{"formula": "Cu4Fe2SeS3", "sg": "Cm, no. 8", "xc": "r2SCAN+rVV10", "formation energy [eV per atom]": -0.17}
{"formula": "Cd3HgTe4", "sg": "R3m, no. 160", "xc": "DFT-PBEsol", "remark": "doubtful: the gap is so narrow that the bands may be crossed or inverted", "calculated band gap [eV]": 0.12, "measured": "Cd0.75Hg0.25Te (alloy, F-43m): optical gap 1.15 eV (film, electrodeposited as x = 0.72, annealed at 300 C with Hg loss, optical absorption)"}
{"formula": "Pt2TiSSe5", "sg": "P3m1, no. 156", "case": "(0001)-plane biaxial strain: +2%", "xc": "r2SCAN+D3(BJ)", "lattice constant a [Å]": 3.712, "lattice constant c [Å]": 16.14, "density [g/cm³]": 7.458, "mean distance to the nearest neighbour [Å]": 2.518, "shortest distance from Pt to its first shell of neighbours [Å]": 2.441, "longest distance from Pt to its first shell of neighbours [Å]": 2.512}
{"formula": "Al2Mo3", "sg": "P4/mbm, no. 127", "case": "at p = 10 GPa", "xc": "DFT-r2SCAN", "calculated band gap [eV]": 0.00}
{"formula": "Re7V2", "sg": "P-3m1, no. 164", "xc": "LDA (VWN)", "density of states within about 0.2 eV of the Fermi level [states/eV per atom]": 0.844}
{"formula": "Sn2AgAu8", "sg": "C2/m, no. 12", "xc": "SG4", "density of states within about 0.4 eV of the Fermi level [states/eV per atom]": 0.295}
{"formula": "yttrium iodide", "sg": "P6_3/m, no. 176", "case": "lattice fixed to that of NpI3", "xc": "DFT-PBEsol", "calculated band gap [eV]": 2.20}
{"formula": "C13H12N2O2", "sg": "P-1, no. 2", "xc": "r2SCAN-L", "calculated smallest direct gap [eV]": 2.320}